Crystal & Symmetry & Case & Functional & Remark & Result \\
\hline
tetragonal TiSrO$_3$ & I4/mcm, tetragonal & point defect Ru$_{\mathrm{Ti}}$, q = +1, S = 3/2, approximately C1 symmetry & DD-PBE0 on HSE06 geometries & some of the distortion may be the host's own & net spin magnetization summed over all O sites 1.00 electrons; net spin magnetization summed over all Ru sites 1.96 electrons; net spin magnetization summed over all Sr sites 0.02 electrons; net spin magnetization summed over all Ti sites 0.03 electrons \\
bare (100) face of MgO & - & Hf atom (bonded to 4 N, and to O of the surface) of intact adsorbed Hf(NEtMe)4, coverage = 0.71/nm2 & r2SCAN+rVV10 & - & minimum bond distance r$_{min}$(Hf–N) 2.10 Å; maximum Hf–N bond length 2.16 Å; hafnium–oxygen bond distance to the surface 2.24 Å; Δz above the uppermost heavy atom of the adsorbate-free surface 2.6 Å \\
orthorhombic Sb$_2$Se$_3$ & - & point defect Ag$_{\mathrm{i}}$ & HSE06 & a lower state may be missing; a charge may not be stable; this method missed its lab check & highest stable defect charge state 3 e \\
hydroxylated monoclinic ZrO2(-111), with 4.5 bridging OH per nm² & - & Cl atom (bonded to Ta, and to Zr of the surface) of intact adsorbed TaCl5, coverage 0.75 per nm² & PBEsol ΔSCF on r2SCAN+rVV10 geometries & not checked against measurements; a bond of the surface opens & core-level Cl 2p3/2 binding-energy shift relative to Cl bonded to Ta in gaseous TaCl$_5$, a mean over 5 such atoms -2.53 eV \\